Calculated properties

DFT (r2SCAN) predicts that YSc3Rh4 [R-3m, No. 166] has a number of electrons in occupied 4d states per Y atom of 2.1, a band center ε_4d − EF of occupied Y states of -2.88 eV, a number of electrons in occupied 3d states per Sc atom of 1.7, a band center ε_3d − EF of occupied Sc states of -2.64 eV, a number of electrons in occupied 4d states per Rh atom of 8.4 and a band center ε_4d − EF of occupied Rh states of -2.84 eV.
DFT (r2SCAN) predicts that Mg3Au3Al2 [P6_3/mcm, No. 193] has a stiffness coefficient c11 of 149 GPa, a stiffness coefficient c12 of 72.1 GPa, a stiffness coefficient c13 of 59.3 GPa, a stiffness coefficient c33 of 158 GPa and a stiffness coefficient c44 of 39.1 GPa.
r2SCAN+U predicts that SrLaMnTiO6 [P2/c, No. 13] has a calculated band gap of the insulating spin channel of 3.18 eV.
DFT (r2SCAN) gives Ca2SnSbN [P4/mmm, No. 123] a number of electrons in occupied 5s states per Sn atom of 1.7, a band center ε_5s − EF of occupied Sn states of -6.82 eV, a number of electrons in occupied 5p states per Sn atom of 2.2, a band center ε_5p − EF of occupied Sn states of -3.26 eV, a number of electrons in occupied 5s states per Sb atom of 1.8 and a band center ε_5s − EF of occupied Sb states of -9.60 eV.
r2SCAN+rVV10 gives CsRbBr2 [P4/mmm, No. 123] a me* of 0.32 m_e.
DFT (r2SCAN) predicts that Sc3AgGa5 [P-62m, No. 189] has a modulus of rigidity (G) of 51.2 GPa, a Young's modulus of 130 GPa, a Poisson ratio (ν) of 0.27, a D_calc of 6.13 g/cm³, a bulk modulus (K) of 93.4 GPa and an AU of 0.65.
DFT (r2SCAN) predicts that HfRh4Zn2Ge [P4/mmm, No. 123] (remark: metallic, and in good metals electrons carry most of the heat) has a bulk/shear modulus ratio of 2.65, a longitudinal acoustic velocity of 5.18 km/s, a transverse acoustic velocity of 2.60 km/s, an average sound velocity of 2.91 km/s, a Debye temperature (ΘD) of 358 K and a κ_min of 0.98 W/mK.
DFT (r2SCAN) predicts that CuAuSb [F-43m, No. 216] has a position of the reflectivity dip of 660 nm and a reflectance at the dip minimum of 52 %.